DFT-r2SCAN run on SrAuAs (P6₃/mmc), neutral interstitial copper atom, 24-atom host supercell, chemical potentials taken from the elemental phases finished: ΔEf = 2.25 eV
DFT-r2SCAN run on Ag₃PO₄ (R3c) finished: a = 8.503 Å, unit-cell edge length c = 10.46 Å, mass per unit volume = 6.366 g/cc, mean nearest-neighbor separation = 1.807 Å, mean interatomic distance between phosphorus and its 4 nearest neighbouring atoms = 1.549 Å; vs lab value: Ag3PO4 (cubic, P-43n): density 6.37 g/cm³ (298 K)